Q: What does r2SCAN+SOC give for hole-type charge carriers in SrSiP2 (No. 122)?
A: The Seebeck coefficient at 300 K and a carrier concentration of 1e+18 cm⁻³ is 397 uV/K, the Seebeck coefficient at 300 K and a carrier concentration of 1e+19 cm⁻³ is 207 uV/K and the Seebeck coefficient at 300 K and a carrier concentration of 1e+20 cm⁻³ is 68 uV/K.

Q: What does HSE06+SOC give for hole-type charge carriers in CaZn3C4O12 (No. 155)?
A: The Seebeck coefficient at 300 K and a carrier concentration of 1e+18 cm⁻³ is 662 uV/K, the Seebeck coefficient at 300 K and a carrier concentration of 1e+19 cm⁻³ is 465 uV/K, the Seebeck coefficient at 300 K and a carrier concentration of 1e+20 cm⁻³ is 274 uV/K and the Seebeck coefficient at 300 K and a carrier concentration of 1e+21 cm⁻³ is 122 uV/K.

Task: estimate the r2SCAN+SOC result for hole-type charge carriers in kyanite (Al2SiO5).
Answer: Seebeck coefficient at 300 K and a carrier concentration of 1e+18 cm⁻³ 679 uV/K, Seebeck coefficient at 300 K and a carrier concentration of 1e+19 cm⁻³ 481 uV/K, Seebeck coefficient at 300 K and a carrier concentration of 1e+20 cm⁻³ 285 uV/K and Seebeck coefficient at 300 K and a carrier concentration of 1e+21 cm⁻³ 107 uV/K

Q: What does HSE06+SOC give for holes in Mg6TiO8 (Fm-3m)?
A: The Seebeck coefficient at 300 K and a carrier concentration of 1e+18 cm⁻³ is 783 uV/K, the Seebeck coefficient at 300 K and a carrier concentration of 1e+19 cm⁻³ is 585 uV/K, the Seebeck coefficient at 300 K and a carrier concentration of 1e+20 cm⁻³ is 387 uV/K and the Seebeck coefficient at 300 K and a carrier concentration of 1e+21 cm⁻³ is 194 uV/K.

Q: What does r2SCAN+SOC give for hole-type charge carriers in Zn2CaP2 (No. 164) (remark: The undoped crystal's own electrons and holes change the coefficient by 10 μV/K or more up to 10¹⁸ per cm³ at 900 K, and the second set's often at heavier doping and lower temperature too. Those values hang on the gap, and on giving electrons and holes the same relaxation time. r2SCAN usually makes a gap too narrow. HSE06 gives these bands a gap of 1.51 eV)?
A: The Seebeck coefficient at 300 K and a carrier concentration of 1e+18 cm⁻³ is 445 uV/K, the Seebeck coefficient at 300 K and a carrier concentration of 1e+19 cm⁻³ is 256 uV/K, the Seebeck coefficient at 300 K and a carrier concentration of 1e+20 cm⁻³ is 108 uV/K and the Seebeck coefficient at 300 K and a carrier concentration of 1e+21 cm⁻³ is 32 uV/K.

Task: estimate the r2SCAN+SOC result for CB electrons in bismuth diselenide (No. 12) (remark: The undoped crystal's own electrons and holes change the coefficient by 10 μV/K or more up to 10¹⁸ per cm³ at 600 K and up to 10¹⁹ at 900 K, and the second set's often at heavier doping and lower temperature too. Those values hang on the gap, and on giving electrons and holes the same relaxation time. r2SCAN usually makes a gap too narrow. HSE06 gives these bands a gap of 0.70 eV).
Answer: Seebeck coefficient at 300 K and a carrier concentration of 1e+18 cm⁻³ -312 uV/K, Seebeck coefficient at 300 K and a carrier concentration of 1e+19 cm⁻³ -148 uV/K, Seebeck coefficient at 300 K and a carrier concentration of 1e+20 cm⁻³ -98 uV/K and Seebeck coefficient at 300 K and a carrier concentration of 1e+21 cm⁻³ -33 uV/K

Q: What does r2SCAN+SOC give for CB electrons in Pt2AgSe3 (No. 164) (remark: The undoped crystal's own electrons and holes change the coefficient by 10 μV/K or more up to 10¹⁸ per cm³ at 300 K, up to 10¹⁹ at 600 K and up to 10²⁰ at 900 K, and the second set's often at heavier doping and lower temperature too. Those values hang on the gap, and on giving electrons and holes the same relaxation time. r2SCAN usually makes a gap too narrow. HSE06 gives these bands a gap of 0.55 eV)?
A: The Seebeck coefficient at 300 K and a carrier concentration of 1e+18 cm⁻³ is -414 uV/K, the Seebeck coefficient at 300 K and a carrier concentration of 1e+19 cm⁻³ is -279 uV/K, the Seebeck coefficient at 300 K and a carrier concentration of 1e+20 cm⁻³ is -128 uV/K and the Seebeck coefficient at 300 K and a carrier concentration of 1e+21 cm⁻³ is -40 uV/K.

Task: estimate the HSE06+SOC result for hole-type charge carriers in rhodium monoboride (No. 194).
Answer: Seebeck coefficient at 300 K and a carrier concentration of 1e+18 cm⁻³ 0 uV/K, Seebeck coefficient at 300 K and a carrier concentration of 1e+19 cm⁻³ 0 uV/K, Seebeck coefficient at 300 K and a carrier concentration of 1e+20 cm⁻³ 0 uV/K and Seebeck coefficient at 300 K and a carrier concentration of 1e+21 cm⁻³ 0 uV/K